monoclinic ZrO2 (space group P21/c), Os on Zr's site, charge 0, spin 1, about C1 symmetry, nucleus: Zr with 7 O at 2.04 to 2.31 Å, 3.41 Å from the atom with the most spin / PBEsol on HSE06 geometries (remark: not checked against measurements) / quadrupolar coupling constant of ⁹¹Zr: -26.7 MHz
Ge-I, C at a substitutional site next to Ga at a substitutional site, lowest formation energy configuration for each q / DD-r²SCAN / lowest diagonal component of the elastic dipole tensor in its principal axes, for charge state -1 and a Fermi level at the valence band edge (positive if it swells the crystal): -12.4 eV / middle of the three eigenvalues of the elastic dipole P, charge state q = -1, Fermi level pinned at the VBM, P > 0 for expansion: -12.4 eV / maximum principal elastic dipole, charge -1, E_F − E_VBM = 0 (positive for expansion): -12.1 eV
AlV₂C (space group P6₃/mmc), bound O–vacancy pair, with the vacancy on the V site,, O coordinated by 3 Al and 1 V / RPBE on rescaled r²SCAN geometries (remark: not checked against measurements) / binding energy E_b between the vacancy and the O interstitial (zero-point vibrations omitted, positive if binding is favourable): 0.48 eV / O–vacancy binding energy (relative to interstitial O, positive for attraction, with r2SCAN ZPE correction): 0.47 eV
Si_Ti in the a-HfO₂/a-SiO₂ stack between TiN(001) contacts with 1.7 excess O per nm², in the electrode's outer plane at interface 1 (with the amorphous HfO2), at a site bonded to 5 N + 1 O, 8.6×10¹³ per cm² / HSE06 hybrid DFT (remark: one site in one model; only its sign was checked against measurements) / Δφ_bn (positive if EWF rises): -0.10 eV
zinc-blende GaAs (space group F4̄3m), Os atom occupying a Ga lattice site, charge 0, spin 1/2, about C3v symmetry, nucleus: As with 4 Ga at 2.45 Å, 6.12 Å from the atom with the most spin, mean of 3 alike / HSE06 hybrid DFT (remark: sensitive to the k-mesh; the isotropic part lacks core polarization; in a test radical the isotropic part was over 25% off the all-electron value) / smallest-magnitude principal value of the ⁷⁵As hyperfine tensor: 48.5 MHz / ⁷⁵As hyperfine principal component A_2 (ordered by magnitude): 49.6 MHz / ⁷⁵As A-tensor principal value A_3 (ordered by increasing magnitude): 56.8 MHz
reaction of HF(aq) with the low-k SiOCH model cluster Si(CH₃)F₂-OSiH₃ that cleaves the Si–O bond, 3 additional explicit water molecules, 1 M etchant, associative mechanism / ωB97M-V/SMD//B3LYP-D4 (remark: this method missed its lab check) / ΔE‡_elec(gas) contribution to ΔG‡ (25 °C): 28.9 kJ mol⁻¹ / implicit solvation contribution to the free energy barrier at 25 °C: -33.0 kJ mol⁻¹ / ZPE contribution to ΔG‡ at 25 °C: 2.3 kJ mol⁻¹ / thermal enthalpy contribution to the Gibbs free energy of activation at 25 °C: -1.3 kJ mol⁻¹ / activation entropy term −TΔS‡ at 25 °C: 55.2 kJ mol⁻¹
Pt(111)/a-HfO₂/Pt(111), O atom (bonded to 1 H at 0.99 Å and 3 Hf at 2.23 to 2.66 Å; bonded to the added H; 2.8 Å into the amorphous HfO2 from the electrode's outer plane) at H on O's site (1.9 Å into the amorphous HfO2 from the electrode's outer plane) in a stack / r2SCAN meta-GGA (remark: one small model of the interface; the stack has a lower, rebuilt form; includes a wider rearrangement of the stack; atoms move off their sites) / Bader partial charge q of oxygen (ground state): -1.31 e / number of screening electrons drawn onto the core-hole atom in states within roughly 1 eV of the Fermi energy: -0.01
SiF₃CH₃ on Si/Ti-terminated Ti₅Si₃(0001) / optB88-vdW//rev-vdW-DF2 (remark: the same calculation in rev-vdW-DF2 missed its lab check; the program warned about an electronic state) / E_ads (negative if bound): -1.40 eV / E_f (vs. CH₄(g), SiH₄(g), HF(g), H₂(g)): -5.43 eV
amorphous indium-gallium oxide (2:1 In:Ga), Ga atom (bonded to 5 O; 3.79 Å from the defect) at an O vacancy (charge 0; the missing O was bonded to 4 In; nearest metals In at 1.8 Å, In at 1.9 Å, In at 2.4 Å, In at 2.5 Å and Ga at 3.5 Å) / HSE06 on r²SCAN geometries (remark: such values missed their lab check; a learned potential made the glass) / C_Q (e²qQ/h) of ⁷¹Ga: 16.1 MHz
amorphous form of Ga₂O₃, Ga atom (with a share of the trapped electrons; neighbours O at 1.85, 1.89 and 1.97 Å; nearest metal Ga at 2.44 Å; 5.19 Å from the defect) at interstitial H (charge -1; as a hydroxyl; nearest metals Ga at 2.4 Å, Ga at 2.5 Å, Ga at 2.6 Å, Ga at 2.6 Å and Ga at 2.9 Å) / r2SCAN meta-GGA (remark: such values missed their lab check; a learned potential made the glass; metals trap two of the electrons; includes a lasting rearrangement of the glass) / C_Q (e²qQ/h) of ⁷¹Ga: 27.2 MHz / electric-field-gradient (EFG) asymmetry η: 0.83
thermal ALD of MoSi2 on Mo/Si-terminated tetragonal MoSi2(110) from Mo((CH3)3CN)2(N(CH3)2)2, then SiH3Cl, doses: 10 Pa for 2 s then 100 Pa for 10 s, with 5 s purges / a mean-field microkinetic model on optB88-vdW//rev-vdW-DF2 (worse than guessing on published processes) (remark: this model missed its lab check; growth from the precursor alone may be false; the model has no sink for the precursor's carbon, so any that stays limits growth; saturation is unsure, as dense layers rebuild the surface; no growth of MoSi2, with solid Si3N4 favoured; that may be false, as this functional puts deposition too far uphill) / net Mo GPC at 100 °C: 0.00 atoms/nm² / net Si GPC at 100 °C: 0.00 atoms/nm²
cubic SrTiO₃ (Pm-3m) doped with Ta on 12.5% of the Ti sites (2.1×10²¹ cm⁻³), periodically doped with neutral impurities, r2SCAN cell parameters from before doping, excluding SOC / HSE06 on r²SCAN geometries (remark: not checked against measurements; forms that distort the whole host were lower) / mean energy of the lowest majority-spin Ta d level in the conduction band above the valence band edge: 6.35 eV / E_min(Ta d, majority spin, CB) − E_VBM: 6.33 eV / upper edge of the lowest majority-spin Ta d band in the conduction band, above the VBM: 6.36 eV / occupancy of the lowest majority-spin Ta d level in the conduction band: 0.0 % / localization on Ta of the lowest majority-spin Ta d level in the CB: 54 %
monoclinic HfO2 (space group P21/c), Ti on Hf's site next to interstitial N, charge +2, C1 symmetry / PBEsol at r²SCAN's lattice / mean N–O distance (defect N to 2 O neighbours): 1.362 Å
amorphous Zn₂SiO₄ network, reaction Si-O + NH3 → Si-NH2 + H-O of one molecule with one Si-O bond, at a representative 1.63 Å Si–O bond, with the attacked Si coordinated by 4 O, and the leaving O by 1 Si and 2 Zn at 124° and 129° to that bond / r²SCAN+rVV10 (remark: a learned potential made the glass; the attacked bond doesn't fully break) / theoretical zone-centre energy gap of the cell at the reaction's saddle point: 2.22 eV / theoretical E_g(Γ) of the product cell: 2.44 eV
(0001)-oriented α-Al₂O₃ with a hydroxylated surface (15.3 bridging OH sites/nm²), band of the Al-O stretch of OH bonded to two Al (mixed with the rock of CH3 bonded to Si; antisymmetric Si-C stretch of CH3 bonded to Si; one mode per cell) at the reacting site before the step O-SiMe3* + ZnEt2 → O-ZnEt* + SiMe3Et (earlier: SiMe3(NMe2) binds at O-H and loses NMe2 as HNMe2), cell area 1.4 nm² / GGA-PBEsol (remark: not checked against measurements; rough, from few k-points) / in-plane IR intensity per cell (x + y): 0.9 km/mol
Zn₂SnO₄ (P₄₁₂₂):Zr_Zn 6.25%, 1.5×10²¹ cm⁻³, dopants: neutral and periodic, site neighbors: 6 O, lattice: undoped r2SCAN, site symmetry: 2, SOC: off / LAK on r²SCAN geometries (remark: not checked against measurements; another form is close in energy, and other methods may prefer it) / electron Fermi energy referenced to the conduction band edge: 1.798 eV
an As vacancy near the interface of pseudomorphic Al0.25Ga0.75As on GaAs(001), 5.0 Å into the Al0.25Ga0.75As from interface 1, at a site bonded to 1 Al + 3 Ga / HSE06 hybrid DFT (remark: one site in one model; the defect moves or rebonds away from this site) / total spin moment in charge state -3: 0.00 Bohr magnetons / smallest Ga-Ga interatomic distance across the vacant site (charge state -3): 2.41 Å
the reaction CH3OH* + Cl* → CH3O* + HCl* on Mo(321) precovered with 7.2 Cl per nm², 1.11 nm² cell / rev-vdW-DF2 (remark: not checked against measurements) / ΔE_rxn (species adsorbed separately): 0.84 eV
gaseous CoH2, name: cobalt dihydride / binary-encounter-Bethe (BEB) theory on G0W0 levels//ωB97X-D3(BJ) (remark: not checked against measurements) / electron-impact ionisation rate coefficient for Maxwellian electrons at kT = 2 eV: 1.8e-16 m³/s / electron-impact ionisation rate coefficient for Maxwellian electrons at kT = 3 eV: 1.4e-15 m³/s / electron-impact ionisation rate coefficient for Maxwellian electrons at kT = 5 eV: 8.4e-15 m³/s / electron-impact ionisation rate coefficient for Maxwellian electrons at kT = 10 eV: 3.9e-14 m³/s
(101) surface of α-cristobalite SiO₂ with 4.9 Q³ silanols/nm², band of the Si-O stretch of OH bonded to Si (mixed with the motion of the slab's own bonds; one mode per cell) at the reacting site before the step La-O-H* + Hf(NMe2)4 → La-O-Hf(NMe2)3* + HNMe2 (earlier: LaCp3 binds at O-H and loses Cp as CpH, then H2O replaces the grafted group's Cp with OH, releasing CpH (twice)), cell area 1.6 nm² / r²SCAN+rVV10 (remark: other bonds also changed, which the equation doesn't show) / mean bond length ⟨r⟩ of the stretching bonds: 1.617 Å / Cartesian spring constant between the bonded atoms along the internuclear axis: 28.8 eV/Å² / contrib. of named motion to band: 70 %
In-Ga-Zn oxide (amorphous, 1:4:1 metal atomic ratio), O atom (bonded to 3 Ga; 2.77 Å from the defect) at an O vacancy holding one H (charge -1; as H on metal; the missing O was bonded to 3 Ga; nearest metals Ga at 1.6 Å, Ga at 1.7 Å, Ga at 2.1 Å, Ga at 3.4 Å and Ga at 3.5 Å) / r2SCAN meta-GGA (remark: not checked against measurements; a learned potential made the glass; metals trap two of the electrons, and in HSE06 such forms are almost never as stable as charge +1; without the cell's charged background, about 0.2 eV higher per unit of positive charge; with the core hole its sign may differ) / O 1s binding energy shift in the initial-state approximation, relative to the O mean in the pristine film: 0.30 eV / O 1s binding energy shift in the initial-state approximation, relative to the same atom without the defect: 0.12 eV
In-Ga-Zn oxide (amorphous, 1:1:2 metal atomic ratio), O atom (bonded to 2 In and 2 Zn; 2.66 Å from the defect) at an O vacancy with one H 2.1 Å away (charge -1; as H on metal; the missing O was bonded to 1 Ga and 3 Zn; the metals nearest to the vacant site are Ga at 1.5 Å, Zn at 1.7 Å, Zn at 1.8 Å, Zn at 2.0 Å and Zn at 3.3 Å) / HSE06 on r²SCAN geometries (remark: such values missed their lab check; a learned potential made the glass; it may ionize in a larger cell; metals trap two of the electrons, and in HSE06 such forms are almost never as stable as charge +1) / nuclear quadrupole coupling constant C_Q of ¹⁷O: 1.67 MHz
Cl_O-doped Zn₂SnO₄ (P₄₁₂₂) at 1.56% O-site occupancy, 7.7×10²⁰ cm⁻³, periodic array of neutral dopants, site beside 3 Zn and 1 Sn, at the undoped r2SCAN lattice, no spin-orbit coupling / LAK on r²SCAN geometries (remark: not checked against measurements) / host-core-aligned shift of the valence band maximum (VBM) with doping: -0.026 eV / unfolded spectral weight of the valence band maximum: 96 % / VBM weight on Cl: 0.2 % / shift of the conduction band minimum on doping, referenced to the host atomic cores: -0.001 eV / retained spectral weight at the conduction band minimum (CBM): 99 % / Cl share of the CB edge: 0.8 %
CH₃CH(CH₃)OH* → CH₃C(CH₃)OH* + H* step on an Ru(0001) slab with 3.1 Me-amd per nm² already adsorbed, 1.59 nm² cell, Me-amd: N,N'-dimethylacetamidinate / harmonic transition-state theory on rev-vdW-DF2 (remark: this method missed its lab check on clean surfaces' barriers; the barrier may be too high, as the path starts above the reactants' lowest state; may be too fast, as any rise to the separated fragments isn't counted) / 200 °C forward rate constant, log10(k/s⁻¹): -4.7 / 300 °C forward rate constant, log10(k/s⁻¹): -2.0 / 400 °C forward rate constant, log10(k/s⁻¹): -0.2 / log10 of the reactive sticking probability at 300 °C, assuming no blocking by the layer: -14.8
α-quartz GeO2 (space group P3121), vacancy of Ge next to interstitial H, charge -1, C1 symmetry, local vibrational mode: the 2nd highest of 5, a bend or wag of H across its bond to O / HSE06 at r²SCAN's lattice / vibrational wavenumber in the harmonic approximation using a cell with 72 sites and a single k point: 1279 1/cm
a 3-atom Re cluster on bare GaN(10-10), lowest form found, unreacted with the surface / r²SCAN+rVV10 (remark: this method missed its lab check) / formation energy per metal atom (reference: bulk metal): 3.20 eV / cluster binding energy per atom with respect to atoms in vacuum (> 0 if bound): 4.76 eV
V_O in a-In-Ga-O (In:Ga = 1:2), number of atoms: 180, sample index: 6, Fermi level: CBM, reference: ½O₂ / HISS (remark: a learned potential made the glass; not checked against measurements) / formation energy of the most favorable site in the +2 charge state: 3.35 eV
AlAs (space group F-43m), in uniaxial strain normal to (100), lateral lattice held / r2SCAN meta-GGA / tension-positive in-plane direct stress along [010] at the highest stress reached: 4.33 GPa / tension-positive in-plane direct stress at right angles to [010] at the highest stress reached: 4.33 GPa / smallest aluminum–arsenic separation at maximum stress between atoms that were neighbours at zero strain: 2.78 Å / length of the longest original Al–As bond at the stress maximum: 2.78 Å
splitting of surface-bound H₂O₂ into 2 surface-bound OH fragments on rhodium(111) with a pre-existing chlorine coverage of 6.0 atoms per nm², surface cell area 1.01 nm² / harmonic transition-state theory on rev-vdW-DF2 (remark: this method missed its lab check on clean surfaces' barriers; the saddle has no imaginary mode on a rigid slab; the saddle is mainly another motion than the bond's breaking) / log10 of the reverse rate coefficient in s⁻¹ per surface site at 300 °C, for unit coverages of the reacting species: -7.1
a single Mo adatom on monolayer WS2 under 3% of biaxial tension / r²SCAN+rVV10 (remark: the adatom is metastable, as it's lower once it enters or rearranges the surface) / closest W separation at the energetically most favourable adsorption site: 2.21 Å / adsorption height at the most stable site, measured from the clean surface's topmost atom: -0.39 Å / size of the adatom's Hirshfeld spin moment at its lowest-energy binding site: 0.00 Bohr magnetons
interstitial H in amorphous In-W-Zn oxide (In:W:Zn = 3:1:2) / HSE06 (relaxed in HSE06) (remark: a learned potential made the glass; not checked against measurements; leaves out levels buried in the valence band) / σ over sites of the occupied KS defect-level energy (q = -1, OH beside two trapped electrons): 0.32 eV
Sb substituting for Si at the coincidence interface of tetragonal MoSi2(110) with Ru(0001), substituting on the most compressed Si site, one solute atom per 1.24 nm², matched at 7:19 surface cells, rotated by 4.2°, Ru strained by 1.6% and 1.3% / r2SCAN meta-GGA (remark: not checked against measurements; an idealized interface, with no sites tried inside the Ru) / segregation energy from substitutional solution in the MoSi₂ bulk (negative when the solute is bound): -0.13 eV